{"formula": "ordered Sn0.625Si0.375", "sg": "P-4m2", "xc": "GFN1-xTB (tight binding)", "lowest zone-center optical phonon frequency (negative if imaginary) [1/cm]": 16.66}
{"formula": "Dy2S2Te", "sg": "I4/mmm", "xc": "PET-OMat-S (machine-learned potential)", "lowest zone-center optical phonon frequency (negative if imaginary) [1/cm]": -48.49}
{"formula": "Bi2Zn2KCs", "sg": "P-3m1", "xc": "r2SCAN meta-GGA", "lowest zone-center optical phonon frequency (negative if imaginary) [1/cm]": 29.68}
{"formula": "C22H8S6", "sg": "P-1", "case": "at a pressure of 0.5 GPa", "xc": "r2SCAN+D3(BJ)", "lowest zone-center optical phonon frequency (negative if imaginary) [1/cm]": 29.71}
{"formula": "Ag3HfBr7", "sg": "Cm", "xc": "SevenNet-l3i5 (machine-learned potential)", "lowest zone-center optical phonon frequency (negative if imaginary) [1/cm]": -27.76}
{"formula": "K5CuO2Te", "sg": "P4/mmm", "xc": "DFT (PBEsol)", "lowest zone-center optical phonon frequency (negative if imaginary) [1/cm]": 69.12}
{"formula": "IrCoLa", "sg": "Imma", "case": "at a pressure of 5 GPa", "xc": "DFT (PBEsol)", "lowest zone-center optical phonon frequency (negative if imaginary) [1/cm]": 73.03}
{"formula": "FeIrMnGa", "sg": "F-43m", "xc": "SevenNet-0 (machine-learned potential)", "lowest zone-center optical phonon frequency (negative if imaginary) [1/cm]": 119.9}
{"formula": "Ba4CaTe5", "sg": "R-3m", "xc": "PET-OMat-S (machine-learned potential)", "lowest zone-center optical phonon frequency (negative if imaginary) [1/cm]": 33.23}
{"formula": "hcp Ru", "sg": "P63/mmc", "case": "+1.6% biaxial strain in the (0001) plane, other dimensions held", "xc": "CHGNet 0.3.0 (machine-learned potential)", "lowest zone-center optical phonon frequency (negative if imaginary) [1/cm]": 115.0}
{"formula": "ReO3", "sg": "P6/mmm", "xc": "DFT (PBEsol)", "lowest zone-center optical phonon frequency (negative if imaginary) [1/cm]": -61.56}
{"formula": "Tl2AsBi", "sg": "I-42d", "xc": "SevenNet-0 (machine-learned potential)", "lowest zone-center optical phonon frequency (negative if imaginary) [1/cm]": 19.90}
{"formula": "Zn5Mg2S5Se2", "sg": "R3m", "xc": "PET-OMat-S (machine-learned potential)", "lowest zone-center optical phonon frequency (negative if imaginary) [1/cm]": 27.49}
{"formula": "MnCo2Al3", "sg": "P4/mmm", "xc": "SevenNet-l3i5 (machine-learned potential)", "lowest zone-center optical phonon frequency (negative if imaginary) [1/cm]": 137.2}
{"formula": "CsGeS3", "sg": "P-1", "xc": "PET-OMat-S (machine-learned potential)", "lowest zone-center optical phonon frequency (negative if imaginary) [1/cm]": 37.94}
{"formula": "NbTaZr2Ge2", "sg": "Immm", "xc": "PET-OMAD-S (machine-learned potential)", "lowest zone-center optical phonon frequency (negative if imaginary) [1/cm]": 108.6}